Simulation summary

Crystal  Space group  Case  Theory  Remark  Result
Ba2SrAg2  P4/mbm  neutral antisite Ba on the Sr sublattice (Ba_Sr), 30-atom cell  DFT (r2SCAN)  -  density of states within about 0.4 eV of the Fermi level 0.772 states/eV per atom
Zr5Ge4  P63/mcm  neutral interstitial H atom (H_i), 36-atom cell, Zr-rich  optPBE-vdW  doubtful: it includes the strain energy of another functional's geometry  formation energy 0.1 eV